Calculated properties

- AlCu3Ni in #160, (11-20) surface, film 7.8 angstroms in thickness: DFT-PBEsol work function φ 4.51 eV
- SrPtAs, (11-20) film, about 11 Å thick (on the ordered crystal's own axes), with Ca for the outermost Sr: DFT (r2SCAN) work function φ 4.12 eV
- titanium orthosilicate (TiSiO4), (010) film, thickness ≈ 9 Å, indices referred to the ordered cell, Se substituted for the outermost O: HISS (remark: doubtful: this k-mesh is coarse for a metal) work function φ 5.44 eV
- AuCuPd6Sn4 in #164, (10-10) surface, film 7.8 angstroms in thickness: DFT-PBEsol work function φ 4.55 eV
- LaRh4Sn6 in #121, (001) surface, film 9.6 angstroms in thickness: BLYP work function φ 3.90 eV
- Sb2Ti8Zn in #12, (110) surface, film 7.8 angstroms in thickness: r2SCAN+rVV10 work function φ 3.82 eV
- CrRu3 in #187, (11-20) surface, film 6.7 angstroms in thickness: DFT (r2SCAN) work function φ 4.39 eV
- Cu3NiPt in #44, (010) surface, film 7.0 angstroms in thickness: DFT-PBEsol work function φ 4.96 eV
- AlMnPt2, (110) film, around 12 angstroms thick, outermost aluminum swapped out for zinc: hybrid DFT (HSE06) work function φ 4.48 eV
- CoNiSi4 in #59, (100) surface, film 7.5 angstroms in thickness: DFT (r2SCAN) work function φ 5.10 eV
- ScSiTi, (001) film, ca. 7 Å thick, in the ordered crystal's own setting: DFT (LDA) work function φ 3.36 eV
- In5NiRh4 in #123, (110) surface, film 8.8 angstroms in thickness: DFT (r2SCAN) work function φ 4.56 eV